## FeAl (iron monoaluminide) [R-3m]
r2SCAN results
saturation magnetisation μ_0M_s: 1.02 T
spin polarisation at the Fermi level: -72 %